formula, case, theory, remark, result
pair of neutral Li and Os atoms in vacuum, "lowest electronic state found, relative to the separate atoms", scalar-relativistic Hartree-Fock, "not checked against measurements; lacks spin-orbit coupling, which matters here", interatomic potential at 1.3 Å 9.027 eV; interatomic potential at 1.4 Å 6.263 eV; interatomic potential at 1.5 Å 4.407 eV; interatomic potential at 1.6 Å 3.102 eV; interatomic potential at 1.8 Å 1.444 eV; interatomic potential at 2 Å 0.546 eV
an isolated pair of neutral O and Fe atoms, "lowest electronic state found, relative to the separate atoms", scalar-relativistic ωB97M-V, not checked against measurements, interatomic potential at 0.9 Å 35.09 eV; interatomic potential at 1 Å 19.08 eV; interatomic potential at 1.1 Å 9.412 eV; interatomic potential at 1.2 Å 3.099 eV; interatomic potential at 1.3 Å -0.739 eV; interatomic potential at 1.4 Å -2.768 eV
pair of neutral S and W atoms in vacuum, "lowest electronic state found, relative to the separate atoms", scalar-relativistic ωB97M-V, not checked against measurements, interatomic potential at 0.6 Å 892.6 eV; interatomic potential at 0.7 Å 527.1 eV; interatomic potential at 0.8 Å 323.4 eV
pair of neutral Ne and S atoms in vacuum, "lowest electronic state found, relative to the separate atoms", scalar-relativistic MP2, not checked against measurements, interatomic potential at 1.4 Å 6.387 eV; interatomic potential at 1.5 Å 4.666 eV; interatomic potential at 1.6 Å 3.573 eV; interatomic potential at 1.8 Å 2.438 eV; interatomic potential at 2 Å 1.315 eV; interatomic potential at 2.2 Å 0.642 eV
an isolated pair of neutral Kr and Tc atoms, "lowest electronic state found, relative to the separate atoms", scalar-relativistic ωB97M-V, not checked against measurements, interatomic potential at 0.7 Å 752.3 eV; interatomic potential at 0.8 Å 471.7 eV; interatomic potential at 0.9 Å 301.4 eV; interatomic potential at 1 Å 193.4 eV; interatomic potential at 1.1 Å 125.0 eV; interatomic potential at 1.2 Å 81.98 eV
pair of neutral Ca and Tl atoms in vacuum, "lowest electronic state found, relative to the separate atoms", scalar-relativistic LDA, "not checked against measurements; lacks spin-orbit coupling, which matters here", interatomic potential at 1 Å 178.7 eV; interatomic potential at 1.1 Å 118.8 eV; interatomic potential at 1.2 Å 80.28 eV; interatomic potential at 1.3 Å 54.91 eV; interatomic potential at 1.4 Å 37.88 eV; interatomic potential at 1.5 Å 26.18 eV
pair of neutral O and Tc atoms in vacuum, "lowest electronic state found, relative to the separate atoms", scalar-relativistic PBE0, not checked against measurements, interatomic potential at 0.15 Å 11250.5 eV; interatomic potential at 0.2 Å 6599.4 eV; interatomic potential at 0.25 Å 4134.7 eV; interatomic potential at 0.3 Å 2696.6 eV; interatomic potential at 0.35 Å 1829.5 eV; interatomic potential at 0.4 Å 1288.9 eV
an isolated pair of neutral Ni and Br atoms, "lowest electronic state found, relative to the separate atoms", scalar-relativistic ωB97M-V, not checked against measurements, interatomic potential at 1.2 Å 37.30 eV; interatomic potential at 1.3 Å 22.36 eV; interatomic potential at 1.4 Å 12.80 eV; interatomic potential at 1.5 Å 6.625 eV; interatomic potential at 1.6 Å 2.636 eV; interatomic potential at 1.8 Å -1.549 eV
pair of neutral He and Pt atoms in vacuum, "lowest electronic state found, relative to the separate atoms", scalar-relativistic LDA, "not checked against measurements; lacks spin-orbit coupling, which matters here", interatomic potential at 2 Å 0.021 eV; interatomic potential at 2.2 Å -0.021 eV; interatomic potential at 2.4 Å -0.031 eV; interatomic potential at 2.6 Å -0.029 eV
system of two uncharged Ne atoms in free space, "lowest electronic state found, relative to the separate atoms", scalar-relativistic Hartree-Fock, the same calculation in r2SCAN missed its lab check on noble gases' repulsion below 80 eV, interatomic potential at 0.35 Å 733.0 eV; interatomic potential at 0.4 Å 515.7 eV; interatomic potential at 0.45 Å 369.0 eV; interatomic potential at 0.5 Å 269.5 eV; interatomic potential at 0.6 Å 153.0 eV; interatomic potential at 0.7 Å 95.31 eV
pair of neutral Mo and Cd atoms in vacuum, "lowest electronic state found, relative to the separate atoms", scalar-relativistic LDA, not checked against measurements, interatomic potential at 1.4 Å 41.42 eV; interatomic potential at 1.5 Å 28.11 eV; interatomic potential at 1.6 Å 18.84 eV; interatomic potential at 1.8 Å 8.372 eV; interatomic potential at 2 Å 3.439 eV; interatomic potential at 2.2 Å 0.977 eV
pair of neutral Al and Hf atoms in vacuum, "lowest electronic state found, relative to the separate atoms", scalar-relativistic LDA, "not checked against measurements; lacks spin-orbit coupling, which matters here", interatomic potential at 0.9 Å 170.6 eV; interatomic potential at 1 Å 111.3 eV; interatomic potential at 1.1 Å 72.52 eV; interatomic potential at 1.2 Å 46.94 eV; interatomic potential at 1.3 Å 30.29 eV; interatomic potential at 1.4 Å 19.55 eV
pair of neutral Na and P atoms in vacuum, "lowest electronic state found, relative to the separate atoms", scalar-relativistic MP2, not checked against measurements, interatomic potential at 0.1 Å 12196.6 eV; interatomic potential at 0.125 Å 8565.0 eV; interatomic potential at 0.15 Å 6323.4 eV; interatomic potential at 0.2 Å 3742.6 eV; interatomic potential at 0.25 Å 2358.6 eV; interatomic potential at 0.3 Å 1564.6 eV
pair of neutral F and Au atoms in vacuum, "lowest electronic state found, relative to the separate atoms", scalar-relativistic MP2, not checked against measurements, interatomic potential at 0.25 Å 6849.8 eV; interatomic potential at 0.3 Å 4399.2 eV; interatomic potential at 0.35 Å 2945.0 eV; interatomic potential at 0.4 Å 2052.8 eV; interatomic potential at 0.45 Å 1472.7 eV; interatomic potential at 0.5 Å 1073.2 eV
pair of neutral Al and Ti atoms in vacuum, "lowest electronic state found, relative to the separate atoms", scalar-relativistic PBE0, not checked against measurements, interatomic potential at 1.6 Å 5.631 eV; interatomic potential at 1.8 Å 2.172 eV; interatomic potential at 2 Å 0.017 eV; interatomic potential at 2.2 Å -1.020 eV
pair of neutral Cr and La atoms in vacuum, "lowest electronic state found, relative to the separate atoms", scalar-relativistic MP2, "not checked against measurements; far from CCSD(T), as second order isn't enough", interatomic potential at 1.3 Å 32.30 eV; interatomic potential at 1.4 Å 18.50 eV; interatomic potential at 1.5 Å 8.620 eV
pair of neutral H and Ca atoms in vacuum, "lowest electronic state found, relative to the separate atoms", scalar-relativistic LDA, not checked against measurements, interatomic potential at 1.2 Å 2.131 eV; interatomic potential at 1.3 Å 0.680 eV; interatomic potential at 1.4 Å -0.366 eV; interatomic potential at 1.5 Å -1.101 eV
pair of neutral S and Ar atoms in vacuum, "lowest electronic state found, relative to the separate atoms", scalar-relativistic LDA, not checked against measurements, interatomic potential at 0.45 Å 931.6 eV; interatomic potential at 0.5 Å 698.0 eV; interatomic potential at 0.6 Å 423.2 eV; interatomic potential at 0.7 Å 278.1 eV; interatomic potential at 0.8 Å 188.4 eV; interatomic potential at 0.9 Å 124.8 eV
an isolated pair of neutral Be and Ti atoms, "lowest electronic state found, relative to the separate atoms", scalar-relativistic CCSD(T), not checked against measurements, interatomic potential at 0.3 Å 877.2 eV; interatomic potential at 0.35 Å 603.5 eV; interatomic potential at 0.4 Å 430.5 eV; interatomic potential at 0.45 Å 317.7 eV; interatomic potential at 0.5 Å 241.5 eV; interatomic potential at 0.6 Å 147.1 eV
an isolated pair of neutral Be and Si atoms, "lowest electronic state found, relative to the separate atoms", scalar-relativistic LDA, not checked against measurements, interatomic potential at 0.6 Å 109.2 eV; interatomic potential at 0.7 Å 66.89 eV; interatomic potential at 0.8 Å 43.42 eV; interatomic potential at 0.9 Å 29.56 eV; interatomic potential at 1 Å 20.69 eV; interatomic potential at 1.1 Å 14.57 eV
pair of neutral Sc and Xe atoms in vacuum, "lowest electronic state found, relative to the separate atoms", scalar-relativistic PBE0, not checked against measurements, interatomic potential at 2 Å 6.101 eV; interatomic potential at 2.2 Å 3.106 eV; interatomic potential at 2.4 Å 1.623 eV; interatomic potential at 2.6 Å 0.895 eV; interatomic potential at 2.8 Å 0.531 eV; interatomic potential at 3 Å 0.333 eV
pair of neutral Ni and In atoms in vacuum, "lowest electronic state found, relative to the separate atoms", scalar-relativistic LDA, not checked against measurements, interatomic potential at 0.7 Å 621.5 eV; interatomic potential at 0.8 Å 377.0 eV; interatomic potential at 0.9 Å 236.4 eV; interatomic potential at 1 Å 149.7 eV; interatomic potential at 1.1 Å 94.60 eV; interatomic potential at 1.2 Å 58.75 eV
pair of neutral P and Xe atoms in vacuum, "lowest electronic state found, relative to the separate atoms", scalar-relativistic PBE0, not checked against measurements, interatomic potential at 0.25 Å 8492.1 eV; interatomic potential at 0.3 Å 5668.0 eV; interatomic potential at 0.35 Å 3873.6 eV; interatomic potential at 0.4 Å 2718.1 eV; interatomic potential at 0.45 Å 1975.3 eV; interatomic potential at 0.5 Å 1481.7 eV
an isolated pair of neutral K and I atoms, "lowest electronic state found, relative to the separate atoms", scalar-relativistic ωB97M-V, not checked against measurements, interatomic potential at 2 Å 4.199 eV; interatomic potential at 2.2 Å 0.327 eV; interatomic potential at 2.4 Å -1.798 eV; interatomic potential at 2.6 Å -2.888 eV
pair of neutral Fe and Sr atoms in vacuum, "lowest electronic state found, relative to the separate atoms", scalar-relativistic MP2, not checked against measurements, interatomic potential at 1 Å 101.5 eV; interatomic potential at 1.1 Å 60.42 eV; interatomic potential at 2.2 Å 0.430 eV; interatomic potential at 2.4 Å 0.209 eV
pair of neutral H and B atoms in vacuum, "lowest electronic state found, relative to the separate atoms", scalar-relativistic CCSD(T), not checked against measurements, interatomic potential at 0.25 Å 112.4 eV; interatomic potential at 0.3 Å 80.48 eV; interatomic potential at 0.35 Å 58.57 eV; interatomic potential at 0.4 Å 42.82 eV; interatomic potential at 0.45 Å 31.22 eV; interatomic potential at 0.5 Å 22.56 eV
an isolated pair of neutral Mg and Mo atoms, "lowest electronic state found, relative to the separate atoms", scalar-relativistic Hartree-Fock, not checked against measurements, interatomic potential at 1.1 Å 69.59 eV; interatomic potential at 1.2 Å 47.08 eV; interatomic potential at 1.3 Å 32.33 eV; interatomic potential at 1.4 Å 22.89 eV; interatomic potential at 1.5 Å 16.77 eV; interatomic potential at 1.6 Å 12.14 eV
pair of neutral Fe and Re atoms in vacuum, "lowest electronic state found, relative to the separate atoms", scalar-relativistic LDA, "not checked against measurements; lacks spin-orbit coupling, which matters here", interatomic potential at 1 Å 124.5 eV; interatomic potential at 1.1 Å 70.67 eV; interatomic potential at 1.2 Å 38.55 eV; interatomic potential at 1.3 Å 19.52 eV; interatomic potential at 1.4 Å 8.452 eV; interatomic potential at 1.5 Å 2.179 eV
pair of neutral In and Hf atoms in vacuum, "lowest electronic state found, relative to the separate atoms", scalar-relativistic PBE0, "not checked against measurements; lacks spin-orbit coupling, which matters here", interatomic potential at 1.8 Å 10.13 eV; interatomic potential at 2 Å 3.953 eV; interatomic potential at 2.2 Å 0.951 eV; interatomic potential at 2.4 Å -0.581 eV; interatomic potential at 2.6 Å -1.285 eV
pair of neutral Sn and Cs atoms in vacuum, "lowest electronic state found, relative to the separate atoms", scalar-relativistic r²SCAN, not checked against measurements, interatomic potential at 1.4 Å 68.71 eV; interatomic potential at 1.5 Å 48.62 eV; interatomic potential at 1.6 Å 34.46 eV; interatomic potential at 1.8 Å 17.16 eV; interatomic potential at 2 Å 8.340 eV; interatomic potential at 2.2 Å 3.834 eV
pair of neutral F and Ne atoms in vacuum, "lowest electronic state found, relative to the separate atoms", scalar-relativistic LDA, not checked against measurements, interatomic potential at 0.7 Å 71.66 eV; interatomic potential at 0.8 Å 43.15 eV; interatomic potential at 0.9 Å 28.15 eV; interatomic potential at 1 Å 19.99 eV; interatomic potential at 1.1 Å 13.55 eV; interatomic potential at 1.2 Å 8.250 eV
an isolated pair of neutral Sr and Zr atoms, "lowest electronic state found, relative to the separate atoms", scalar-relativistic PBE0, not checked against measurements, interatomic potential at 0.7 Å 753.9 eV; interatomic potential at 0.8 Å 478.1 eV; interatomic potential at 0.9 Å 310.7 eV; interatomic potential at 1 Å 204.1 eV; interatomic potential at 1.1 Å 135.9 eV; interatomic potential at 1.2 Å 90.72 eV